Relaxed structures from a DFT study of Ca on Zr's site next to Si on Zr's site in ZrO2 (P21/c)

They can include metastable forms, forms that only their symmetry keeps from distorting, and reference structures, such as a clean host or a free molecule. Many lattices were held, and may come from another functional. Learned potentials proposed many of the starting structures, and made any amorphous part.

A supercell with the defect (1 Ca, 48 O, 1 Si and 22 Zr atoms, charge -2), relaxed in r2SCAN:
72
Lattice="-6.0151 5.2249 5.2704 -6.0151 -5.2249 5.2704 3.43 0 10.5114" pbc="T T T"
O -3.545 0.832 3.49
Zr -1.82 -0.227 3.75
Zr -4.672 -2.837 4.17
Zr -4.702 2.373 4.205
O -2.842 -1.8 4.405
O -1.083 1.309 5
O -5.383 -1.118 5.246
O -0.606 -1.253 5.398
O -5.794 3.885 5.414
O -3.855 -3.496 6.039
O -3.936 1.733 6.076
Zr -2.158 -2.372 6.381
Zr -2.235 2.85 6.393
Zr -5.161 -4.929 6.71
Zr -5.117 0.193 6.807
Zr 0.088 0.247 6.779
O -3.363 -0.901 7.11
O -6.848 -3.389 7.43
O -1.553 1.294 7.65
O -6.689 1.433 7.821
O -1.019 -1.346 8.02
O -6.237 4.012 8.021
O -6.061 -1.068 8.213
O -4.477 -4.244 8.61
O 0.869 0.791 8.636
O -9.459 0.869 8.664
O -4.271 0.997 8.688
Zr 2.516 -0.264 8.941
Zr -2.57 -0.154 8.984
Zr -7.755 -0.21 9.066
Zr -5.555 -2.699 9.379
Zr -5.54 2.405 9.436
O -3.851 3.534 9.719
O -8.989 -1.719 9.761
O -3.825 -1.624 9.781
O -7.085 1.259 10.446
O -2.041 1.212 10.482
O -1.449 -1.293 10.63
O -6.652 -1.28 10.71
O -4.768 -3.494 11.264
O -4.774 1.694 11.363
O 0.261 1.787 11.511
Zr -3.057 -2.399 11.609
Zr -3.012 2.8 11.613
Zr -5.965 0.183 12.13
Zr -0.889 0.201 12.059
O -9.516 -0.856 12.337
O 0.896 -0.832 12.302
O -4.224 4.296 12.297
O -4.34 -1.055 12.561
O -2.362 -3.911 12.957
O -7.53 1.376 13.049
O -2.445 1.304 13.106
O -1.924 -1.375 13.216
O -7.228 -1.237 13.22
O -1.88 3.837 13.266
O -5.249 0.751 14.082
Zr -8.714 -0.193 14.246
Zr -3.422 -0.303 14.387
Ca -6.339 -2.734 14.649
Zr -6.399 2.376 14.684
O -4.662 3.424 14.961
O -2.643 -4.106 15.511
O -4.319 -1.87 15.456
O -8.013 1.31 15.631
O -2.886 1.26 15.725
O -7.573 -1.176 15.932
O -5.655 1.705 16.615
Zr -3.929 2.848 16.91
Si -4.482 -2.463 17.006
Zr -6.844 0.209 17.311
O -5.06 -1.076 17.711

A supercell with the defect (1 Ca, 48 O, 1 Si and 22 Zr atoms, charge -2), relaxed in HSE06:
72
Lattice="-6.0151 5.2249 5.2704 -6.0151 -5.2249 5.2704 3.43 0 10.5114" pbc="T T T"
O -3.531 0.851 3.473
Zr -1.824 -0.234 3.755
Zr -4.665 -2.835 4.174
Zr -4.694 2.372 4.209
O -2.853 -1.783 4.432
O -1.071 1.307 4.985
O -5.388 -1.111 5.246
O -0.617 -1.259 5.409
O -5.803 3.883 5.423
O -3.847 -3.508 6.027
O -3.924 1.718 6.061
Zr -2.162 -2.37 6.386
Zr -2.241 2.855 6.395
Zr -5.156 -4.926 6.709
Zr -5.112 0.192 6.809
Zr 0.094 0.244 6.784
O -3.374 -0.917 7.131
O -6.832 -3.382 7.413
O -1.546 1.291 7.639
O -6.674 1.437 7.815
O -1.033 -1.343 8.032
O -6.249 4.019 8.028
O -6.069 -1.059 8.225
O -4.47 -4.227 8.597
O 0.886 0.8 8.612
O -9.447 0.885 8.646
O -4.263 1.009 8.672
Zr 2.515 -0.27 8.939
Zr -2.577 -0.155 8.986
Zr -7.758 -0.211 9.064
Zr -5.553 -2.696 9.387
Zr -5.534 2.401 9.439
O -3.859 3.546 9.734
O -8.999 -1.698 9.785
O -3.835 -1.61 9.801
O -7.077 1.259 10.439
O -2.035 1.208 10.483
O -1.462 -1.295 10.64
O -6.664 -1.282 10.716
O -4.761 -3.506 11.253
O -4.768 1.681 11.342
O 0.286 1.757 11.489
Zr -3.064 -2.395 11.611
Zr -3.015 2.798 11.611
Zr -5.963 0.188 12.131
Zr -0.884 0.199 12.062
O 0.878 -0.864 12.331
O -4.235 4.271 12.316
O -9.527 -0.868 12.359
O -4.345 -1.059 12.571
O -2.35 -3.909 12.948
O -7.518 1.379 13.044
O -2.428 1.304 13.102
O -1.935 -1.373 13.223
O -7.238 -1.227 13.224
O -1.892 3.837 13.274
O -5.233 0.778 14.054
Zr -8.72 -0.192 14.247
Zr -3.418 -0.297 14.384
Ca -6.336 -2.735 14.647
Zr -6.397 2.375 14.69
O -4.676 3.447 14.986
O -2.622 -4.117 15.497
O -4.326 -1.845 15.465
O -8.004 1.313 15.625
O -2.872 1.266 15.718
O -7.587 -1.173 15.944
O -5.643 1.681 16.594
Zr -3.93 2.847 16.908
Si -4.482 -2.466 17.003
Zr -6.846 0.213 17.314
O -5.077 -1.099 17.731

A supercell with the defect (1 Ca, 48 O, 1 Si and 22 Zr atoms, charge -2), relaxed in PBEsol:
72
Lattice="-6.0151 5.2249 5.2704 -6.0151 -5.2249 5.2704 3.43 0 10.5114" pbc="T T T"
O -3.536 0.843 3.484
Zr -1.821 -0.238 3.755
Zr -4.675 -2.842 4.171
Zr -4.703 2.369 4.209
O -2.854 -1.792 4.423
O -1.079 1.306 5.001
O -5.388 -1.118 5.246
O -0.61 -1.254 5.4
O -5.796 3.889 5.416
O -3.852 -3.5 6.036
O -3.932 1.731 6.075
Zr -2.156 -2.365 6.385
Zr -2.233 2.856 6.393
Zr -5.16 -4.924 6.712
Zr -5.119 0.198 6.807
Zr 0.085 0.254 6.778
O -3.37 -0.904 7.116
O -6.826 -3.397 7.437
O -1.556 1.292 7.649
O -6.685 1.432 7.821
O -1.022 -1.346 8.024
O -6.24 4.008 8.022
O -6.067 -1.071 8.212
O -4.469 -4.245 8.611
O 0.873 0.798 8.624
O -9.454 0.878 8.658
O -4.27 0.994 8.687
Zr 2.513 -0.271 8.941
Zr -2.57 -0.161 8.987
Zr -7.754 -0.214 9.067
Zr -5.557 -2.706 9.379
Zr -5.538 2.398 9.438
O -3.852 3.535 9.724
O -8.994 -1.713 9.769
O -3.827 -1.627 9.779
O -7.084 1.259 10.447
O -2.041 1.212 10.485
O -1.455 -1.291 10.632
O -6.655 -1.278 10.708
O -4.767 -3.492 11.262
O -4.772 1.695 11.355
O 0.279 1.763 11.496
Zr -3.059 -2.391 11.608
Zr -3.011 2.807 11.615
Zr -5.968 0.194 12.126
Zr -0.894 0.205 12.063
O -9.517 -0.86 12.345
O 0.882 -0.851 12.322
O -4.232 4.29 12.302
O -4.336 -1.043 12.553
O -2.361 -3.906 12.958
O -2.438 1.309 13.107
O -7.529 1.375 13.05
O -1.926 -1.373 13.218
O -7.225 -1.237 13.221
O -1.886 3.839 13.268
O -5.238 0.768 14.066
Zr -8.71 -0.199 14.246
Zr -3.417 -0.301 14.38
Ca -6.348 -2.744 14.652
Zr -6.4 2.37 14.687
O -4.671 3.437 14.974
O -4.328 -1.854 15.444
O -2.646 -4.105 15.512
O -8.009 1.308 15.634
O -2.882 1.263 15.723
O -7.577 -1.176 15.934
O -5.648 1.698 16.607
Zr -3.926 2.854 16.912
Si -4.469 -2.462 17.003
Zr -6.849 0.219 17.312
O -5.072 -1.077 17.72

A supercell with the defect (1 Ca, 48 O, 1 Si and 22 Zr atoms, charge -2), relaxed in RPBE:
72
Lattice="-6.0151 5.2249 5.2704 -6.0151 -5.2249 5.2704 3.43 0 10.5114" pbc="T T T"
O -3.554 0.813 3.507
Zr -1.814 -0.227 3.745
Zr -4.679 -2.843 4.17
Zr -4.704 2.369 4.202
O -2.834 -1.813 4.381
O -1.093 1.307 5.007
O -5.383 -1.124 5.251
O -0.597 -1.249 5.392
O -5.785 3.891 5.408
O -3.866 -3.482 6.054
O -3.949 1.748 6.093
Zr -2.156 -2.367 6.377
Zr -2.233 2.849 6.39
Zr -5.166 -4.927 6.711
Zr -5.124 0.194 6.804
Zr 0.085 0.249 6.78
O -3.355 -0.887 7.091
O -6.848 -3.402 7.447
O -1.562 1.297 7.654
O -6.703 1.429 7.825
O -1.008 -1.35 8.014
O -6.224 4.001 8.018
O -6.056 -1.082 8.201
O -4.484 -4.261 8.63
O 0.85 0.77 8.662
O -9.472 0.852 8.684
O -4.279 0.983 8.704
Zr 2.515 -0.263 8.943
Zr -2.565 -0.157 8.982
Zr -7.752 -0.214 9.064
Zr -5.558 -2.705 9.38
Zr -5.544 2.4 9.436
O -8.977 -1.74 9.735
O -3.844 3.521 9.703
O -3.816 -1.636 9.764
O -2.048 1.214 10.481
O -7.094 1.256 10.45
O -1.436 -1.287 10.623
O -6.642 -1.277 10.706
O -4.777 -3.479 11.286
O -4.783 1.708 11.387
O 0.247 1.806 11.529
Zr -3.053 -2.393 11.607
Zr -3.008 2.804 11.616
Zr -5.969 0.187 12.131
Zr -0.889 0.205 12.056
O -9.506 -0.843 12.315
O 0.916 -0.802 12.273
O -4.212 4.318 12.277
O -4.336 -1.045 12.55
O -2.375 -3.909 12.964
O -2.458 1.306 13.109
O -7.543 1.377 13.052
O -1.911 -1.376 13.212
O -7.222 -1.244 13.219
O -1.868 3.836 13.261
O -5.266 0.726 14.109
Zr -8.713 -0.197 14.246
Zr -3.423 -0.305 14.386
Ca -6.34 -2.733 14.648
Zr -6.399 2.372 14.683
O -4.646 3.398 14.936
O -4.314 -1.89 15.428
O -2.669 -4.095 15.524
O -8.024 1.307 15.636
O -2.9 1.255 15.728
O -7.563 -1.176 15.925
O -5.67 1.731 16.64
Zr -3.926 2.851 16.91
Si -4.467 -2.457 17.001
Zr -6.848 0.212 17.309
O -5.04 -1.042 17.682
